Calculated properties

At the HSE06 on r2SCAN+rVV10 geometries level, an unsupported (112) thin film of I41/amd anatase TiO2 with a thickness of 6 metal-atom layers (both in-plane lattice parameters strained by +2%, bare faces) (remark: not checked against measurements; the k-mesh can miss a band edge) shows an IP (average of both sides) of 8.90 eV, an electron affinity averaged over both surfaces of 5.07 eV and a calculated E_gap (counting any surface states) of 3.83 eV.

According to ωB97M-V/C-PCM//B3LYP-D4, the Si(OH)2F-NHSiH3 + H3O⁺ acid hydrolysis reaction in water (Si–N cleavage, silicon nitride cluster model) (associative attack at 1 molar etchant, with 3 more water molecules included explicitly) (remark: this method missed its lab check) has a ΔG of the product complex vs. separated reactants (25 °C) of -36.6 kJ mol⁻¹.

According to scalar-relativistic r2SCAN, an isolated neutral I–Au atom pair (most stable electronic state found, E = 0 for the dissociated atoms) (remark: not checked against measurements) has an interaction potential at an internuclear distance of 0.4 Å of 8907.3 eV, an interaction potential at an internuclear distance of 0.45 Å of 6226.3 eV, an interaction potential at an internuclear distance of 0.5 Å of 4509.8 eV, an interaction potential at an internuclear distance of 0.6 Å of 2529.8 eV, an interaction potential at an internuclear distance of 0.7 Å of 1465.3 eV and an interaction potential at an internuclear distance of 0.8 Å of 879.9 eV.

According to LAK on r2SCAN geometries, an O atom (bonded to 1 In and 3 Zn; to 2 In and 2 Zn without the defect; 2.92 Å from the defect) at an O vacancy holding one H (charge -1; as H on metal; the missing O was bonded to 1 In, 1 Ga and 1 Zn; nearest metals Zn at 1.5 Å, Ga at 2.0 Å, In at 2.8 Å, In at 3.2 Å and Ga at 3.3 Å) in amorphous InGaZnO4 generated with a cooling rate of 270 K/ps (remark: such values missed their lab check; a learned potential made the glass; it may ionize in a larger cell; metals trap two of the electrons, and in HSE06 such forms are almost never as stable as charge +1) has a ¹⁷O C_Q of 2.88 MHz.

At the one-shot HSE06 on r2SCAN+rVV10 orbitals and geometries level, a free-standing (100)-oriented film of polar orthorhombic HfO2 (Pmn21, 3 cation layers thick) (bare slab, Miller indices for a 3.4 × 5.1 × 3.8 Å cell) (remark: not checked against measurements) shows a ΔE_bulk of the parent phase relative to the m-phase (P21/c) of 136.2 meV per cation.

According to RPBE, substitutional C on Si sites at the (113) twin boundary in C54 TiSi2 (1.4 solute atoms nm⁻², cell setting with a shortest and c longest) (remark: not checked against measurements) has a lowest segregation energy relative to the same kind of site in bulk TiSi2 (negative if bound) of -1.64 eV.

According to r2SCAN+rVV10, the reaction Si(nPr)(OMe)3 → Si(nPr)(OMe)2* + OMe* (Si(nPr)(OMe)3 = trimethoxy(propyl)silane) on bare Mo(110) surface (1.12 nm² periodic slab model) has a Bader charge of the reacting Mo atom at the transition state of 0.23 e, a Bader charge of the reacting Si atom at the transition state of 2.02 e and a Bader charge of the reacting O atom at the transition state of -1.21 e.

According to HSE06 (relaxed in HSE06), an O vacancy holding two H in amorphous In-Ga-Zn oxide (In:Ga:Zn = 1:4:1) (remark: a learned potential made the glass; not checked against measurements; the RPA puts such levels lower in energy) has a standard deviation of the ε(+2/0) transition level across defect sites of 0.33 eV and a standard deviation among sites of the charge-state transition level (+2/0), after any energetically downhill hop in either charge state of 0.26 eV.

According to ωB97M-V//ωB97X-D3(BJ), the reactant complex of the gas-phase oxidative addition Ir(EtCp) + HI → IrH(EtCp)I (2S+1 = 3) (remark: not checked against measurements; strong spin-orbit coupling is left out) has a relative enthalpy ΔH at 298 K (isolated reactants taken as zero) of -119.7 kJ mol⁻¹.

At the transition-state theory on optB88-vdW//r2SCAN+rVV10 level, MoCl5 adsorbed on a full inhibitor layer of pentanenitrile (bound by BuCN → C5H8N* + ½ H2; 2.7 per nm²), less one molecule per cell, on bare W(110) surface (1.48 nm² periodic slab model) (remark: not checked against measurements; its electronic state is in doubt; with estimated vibrations) shows an activation energy for molecular desorption from the Arrhenius equation at 400 °C of 4.19 eV, a common logarithm of k_des in s⁻¹ for the molecularly adsorbed species leaving intact at 250 °C of -21.7, a common logarithm of k_des in s⁻¹ for the molecularly adsorbed species leaving intact at 400 °C of -12.7 and a common logarithm of k_des in s⁻¹ for the molecularly adsorbed species leaving intact at 550 °C of -7.0.

According to B2GP-PLYP-D3(BJ)//ωB97X-D3(BJ), dissociative electron ionisation of an isolated ScCl3(OH2) molecule into ScCl2(OH2)⁺, atomic chlorine and 2 outgoing electrons (remark: not checked against measurements) has a thermochemical threshold Eth(0 K) of 11.51 eV.

According to rev-vdW-DF2, atomic F adsorbed on Si-terminated PtSi(011) (axes b < a < c) (periodic surface cell of 1.58 square nanometres) (remark: not checked against measurements) has an average formation energy per adsorbate with respect to F2 gas, 0.6 adsorbates/nm² of -4.51 eV, an average formation energy per adsorbate with respect to F2 gas, 2.5 adsorbates/nm² of -4.52 eV and an average formation energy per adsorbate with respect to F2 gas, 5.1 adsorbates/nm² of -4.52 eV.

At the DFT-LDA level, polar Pca2₁ Hf0.5Zr0.5O2 containing La on 6.25% of cation sites together with compensating O-site vacancies on 1.56% of O sites (ε = 0% (biaxial), (001) film, Hf15Zr15La2O63 SQS supercell, uniform P reversal along the tetragonal-mediated path) (remark: the same calculation in r2SCAN+rVV10 missed its lab check; the tetragonal structure is distorted; real films switch at far lower fields) shows an intrinsic Ec from the steepest slope of the path (forward) of 9.7 MV/cm and an intrinsic switching field from the maximum slope of the energy path, backward of 7.7 MV/cm.

According to B2GP-PLYP-D3(BJ)//ωB97X-D3(BJ), the gas-phase dissociative electron attachment e⁻ + InMeBr2 → InMeBr + Br⁻ (remark: not checked against measurements) has a thermochemical threshold Eth(0 K) of 0.17 eV.

At the LC-ωPBE-D3(BJ)/SMD//B3LYP-D4 level, the aqueous oxidation of the Si-Si bond of SiH2(OH)-SiH2OH (a cluster model of silicon) by HO2⁻ (3 further explicit waters, etchant at 1 mol/L, multistep oxidation) (remark: this method missed its lab check) shows a Δ‡G at 25 °C (greatest increase from the reactants or any preceding local minimum) of 58.0 kJ mol⁻¹ and a common logarithm of the transition-state theory (TST) rate per bond per second in 1 molar etchant at 25 °C of 2.6.

At the r2SCAN+rVV10 level, the reaction O-H* + Mo(C6H6)2 → O-Mo(C6H6)(C6H6·H)* at a full inhibitor layer of bis(dimethylamino)dimethylsilane (bound by SiMe2(NMe2)2 + H* → SiC4H12N* + C2H7N; 2.1 per nm²) on amorphous SiO2 with 4.1 OH per nm² (1.45 nm² cell) (remark: not checked against measurements; a structure isn't fully relaxed; one patch of a glass that a learned potential made; the slab has a lower form) shows a transition-state level, with the zero of energy at the separated reactants of 1.69 eV, a ΔETS, inhibited minus uninhibited surface, each at its best site of 1.69 eV and a final-state energy with products adsorbed, relative to reactants at infinite separation of 0.99 eV.